Computed values

1. beta-Si3N4 in P6_3/m, silicon–nitrogen divacancy (Va_Si–Va_N), 3-fold Si-coordinated N site, mean distance 1.73 Å, total magnetic moment 1 μB for q = -2 and 0 μB for q = -3: DD-r²SCAN (remark: one charge is never the lowest (negative U); such barriers missed their lab check, and real ones can be far lower) classical capture barrier from the configuration-coordinate curves (electron capture at charge -2) 2.27 eV, Marcus capture barrier (electron capture at charge -2) 2.47 eV, Marcus capture barrier (hole capture at charge -3) 1.21 eV
2. B-doped wurtzite AlN with B on 8.33% of cation sites, confined to alternate (0001) planes, zero stress, Al44B4N48 supercell, homogeneous polarization switching via the layered hexagonal phase: DFT-PBEsol (remark: not checked against measurements) switching barrier 236.3 meV per formula unit, energy of the reversed state relative to the start, with the dopants left in place 0.0 meV per formula unit
3. the gas-phase ion-pair formation e⁻ + styrene → Ph⁻ + C2H3⁺ + e⁻: r²SCAN-D4//ωB97X-D3(BJ) (remark: not checked against measurements) thermochemical threshold energy at 0 K 12.50 eV
4. vdW heterojunction of 1L ZrS2 on 1L GaSe with antiparallel AbbA-BaC stacking order, stacking listed bottom to top, anions in uppercase, layers strained to a common in-plane lattice constant: DFT (LDA) (remark: not checked against measurements) valence band maximum relative to the vacuum above -6.036 eV, conduction band minimum relative to the vacuum above -5.498 eV
5. gas-phase ion-pair dissociation e⁻ + Si(SiH3)Cl → Si(SiH3)⁺ + Cl⁻ + e⁻: r²SCAN-D4//ωB97X-D3(BJ) (remark: not checked against measurements) thermochemical threshold energy at 0 K 8.59 eV
6. the gas-phase ion-pair formation e⁻ + SiClBr → SiCl⁺ + Br⁻ + e⁻: ωB97M-V//ωB97X-D3(BJ) (remark: not checked against measurements) thermochemical threshold energy at 0 K 7.64 eV
7. subsurface interstitial N under the Si-terminated hexagonal MoSi2(10-11) surface, 1.4 N atoms/nm², most stable site up to 2.15 Å deep: RPBE on rescaled rev-vdW-DF2 geometries (remark: the same calculation in rev-vdW-DF2 missed its lab check on pure metals) absorption energy (N taken from gaseous NH3 minus 3/2 H2, negative if exothermic) 1.91 eV, energy relative to N on the surface 1.20 eV
8. amorphous multicomponent oxide with In, Ga and Zn cations in a mole ratio of 4:1:1, O atom (bonded to 2 In and 1 Ga; to 3 In and 1 Ga without the defect; 3.64 Å from the defect) at interstitial H (charge -1; as a hydroxyl; nearest metals In at 2.3 Å, Zn at 2.4 Å, In at 2.5 Å, Zn at 2.5 Å and In at 2.7 Å): HSE06 on r²SCAN geometries (remark: such values missed their lab check; a learned potential made the glass; it may ionize in a larger cell; metals trap two of the electrons, and in HSE06 such forms are almost never as stable as charge +1) quadrupole coupling C_Q of ¹⁷O 5.06 MHz